With HISS+SOC, we obtain for the (010) facet of Pb3TeO4I2 (No. 38) (11.4-Å-thick slab) a conduction band minimum below the vacuum level of 4.40 eV.